Calculations on an adlayer of Cp on Mo/Si-terminated tetragonal MoSi2(110) (1.61 nm² cell) with r2SCAN+rVV10//rev-vdW-DF2 (remark: not checked against measurements) yield a mean formation energy per adsorbate at 0.6 per nm², against CH4(g) and H2(g) of 5.64 eV, a mean formation energy per adsorbate at 1.2 per nm², against CH4(g) and H2(g) of 5.66 eV, a mean formation energy per adsorbate at 1.9 per nm², against CH4(g) and H2(g) of 5.75 eV, a mean formation energy per adsorbate at 2.5 per nm², against CH4(g) and H2(g) of 5.79 eV, a mean formation energy per adsorbate at 3.1 per nm², against CH4(g) and H2(g) of 5.93 eV and a mean formation energy per adsorbate at 3.7 per nm², against CH4(g) and H2(g) of 6.13 eV.
Calculations on an adlayer of HfCp on Hf/N-terminated HfN(100) (1.54 nm² cell) with optB88-vdW//rev-vdW-DF2 (remark: not checked against measurements; lies above a mixture of thinner and denser layers in rev-vdW-DF2) yield a mean energy of formation per adsorbate from Hf(s), CH4(g) and H2(g) at 1.3 per nm² of 4.49 eV, a mean energy of formation per adsorbate from Hf(s), CH4(g) and H2(g) at 1.9 per nm² of 4.19 eV and a mean energy of formation per adsorbate from Hf(s), CH4(g) and H2(g) at 3.2 per nm² of 4.08 eV.
Calculations on a layer of adsorbed CH3C on aluminum-terminated Ni2Al3 (10-11) (supercell area of 1.21 nm²) with rev-vdW-DF2 (remark: not checked against measurements; the surface itself rearranges) yield a mean formation energy per adsorbate at 9.1 per nm², against CH4(g) and H2(g) of 2.13 eV.
With r2SCAN+rVV10//rev-vdW-DF2, we obtain for an adlayer of atomic C on Al/Cu-terminated η2-CuAl(001) (axes b < c < a) (1.23 nm² cell) (remark: not checked against measurements; the surface itself rearranges) a mean formation energy per adsorbate at 8.1 per nm², against CH4(g) and H2(g) of 2.45 eV and a mean formation energy per adsorbate at 10.6 per nm², against CH4(g) and H2(g) of 2.81 eV.
With RPBE//rev-vdW-DF2, we obtain for CH3C-covered Rh(100) (supercell area of 1.16 nm²) (remark: the surface itself rearranges; a forced packing, past saturation) a mean formation energy per adsorbate at 13.8 per nm², against CH4(g) and H2(g) of 3.96 eV.
With rev-vdW-DF2, we obtain for an adlayer of ZrCp on Al-terminated D023-ZrAl3(110) (supercell area of 1.47 nm²) (remark: not checked against measurements) a mean energy of formation per adsorbate from Zr(s), CH4(g) and H2(g) at 0.7 per nm² of 3.45 eV, a mean energy of formation per adsorbate from Zr(s), CH4(g) and H2(g) at 1.4 per nm² of 3.44 eV, a mean energy of formation per adsorbate from Zr(s), CH4(g) and H2(g) at 2.0 per nm² of 3.46 eV, a mean energy of formation per adsorbate from Zr(s), CH4(g) and H2(g) at 2.7 per nm² of 3.55 eV, a mean energy of formation per adsorbate from Zr(s), CH4(g) and H2(g) at 3.4 per nm² of 3.79 eV and a mean energy of formation per adsorbate from Zr(s), CH4(g) and H2(g) at 4.1 per nm² of 4.02 eV.
With RPBE//rev-vdW-DF2, we obtain for a layer of adsorbed C2H5 on aluminum-terminated NiAl (100) (supercell area of 1.0 nm²) (remark: not checked against measurements) a mean formation energy per adsorbate at 1.0 per nm², against CH4(g) and H2(g) of 1.00 eV, a mean formation energy per adsorbate at 3.0 per nm², against CH4(g) and H2(g) of 1.08 eV, a mean formation energy per adsorbate at 4.0 per nm², against CH4(g) and H2(g) of 1.12 eV, a mean formation energy per adsorbate at 5.0 per nm², against CH4(g) and H2(g) of 1.26 eV, a mean formation energy per adsorbate at 6.0 per nm², against CH4(g) and H2(g) of 1.43 eV and a mean formation energy per adsorbate at 7.0 per nm², against CH4(g) and H2(g) of 1.60 eV.
With RPBE//rev-vdW-DF2, we obtain for NH-covered Ir(100) (supercell area of 1.19 nm²) (remark: the surface itself rearranges; lies above a mixture of thinner and denser layers in rev-vdW-DF2) a mean formation energy per adsorbate at 9.2 per nm², against NH3(g) and H2(g) of 0.69 eV.
With RPBE//rev-vdW-DF2, we obtain for an adlayer of atomic F on Al/Cu-terminated θ-CuAl2(101) (1.41 nm² cell) (remark: not checked against measurements; the surface itself rearranges) an average formation energy per adsorbate at a coverage of 6.4 nm⁻², relative to gas-phase F2 of -3.96 eV.
With optB88-vdW//rev-vdW-DF2, we obtain for a C2H5C5H4 overlayer on Al–Ru-terminated RuAl(110) (supercell area of 1.77 nm²) (remark: not checked against measurements; a forced packing, past saturation) a mean formation energy per adsorbate at 4.5 per nm², against CH4(g) and H2(g) of 6.43 eV.
Calculations on an acac overlayer on the (111) face of platinum (1.69 nm² cell, acac: acetylacetonate) with rev-vdW-DF2 (remark: not checked against measurements) yield an average formation energy per adsorbate at a coverage of 0.6 nm⁻², relative to gas-phase CH4, H2O and H2 of 4.80 eV, an average formation energy per adsorbate at a coverage of 1.2 nm⁻², relative to gas-phase CH4, H2O and H2 of 4.82 eV, an average formation energy per adsorbate at a coverage of 1.8 nm⁻², relative to gas-phase CH4, H2O and H2 of 4.81 eV, an average formation energy per adsorbate at a coverage of 2.4 nm⁻², relative to gas-phase CH4, H2O and H2 of 4.84 eV, an average formation energy per adsorbate at a coverage of 3.0 nm⁻², relative to gas-phase CH4, H2O and H2 of 4.92 eV and an average formation energy per adsorbate at a coverage of 3.5 nm⁻², relative to gas-phase CH4, H2O and H2 of 5.20 eV.
Calculations on an adlayer of EtCp on Co/Si-terminated CoSi2(110) (1.21 nm² cell) with rev-vdW-DF2 (remark: not checked against measurements) yield a mean formation energy per adsorbate at 0.8 per nm², against CH4(g) and H2(g) of 6.04 eV, a mean formation energy per adsorbate at 1.6 per nm², against CH4(g) and H2(g) of 6.08 eV, a mean formation energy per adsorbate at 2.5 per nm², against CH4(g) and H2(g) of 6.10 eV, a mean formation energy per adsorbate at 3.3 per nm², against CH4(g) and H2(g) of 6.37 eV and a mean formation energy per adsorbate at 4.9 per nm², against CH4(g) and H2(g) of 6.81 eV.
With optB88-vdW//rev-vdW-DF2, we obtain for an adlayer of MoCp on Si-terminated Mo5Si3(110) (supercell area of 1.68 nm²) (remark: not checked against measurements; a forced packing, past saturation) a mean energy of formation per adsorbate from Mo(s), CH4(g) and H2(g) at 6.0 per nm² of 6.48 eV.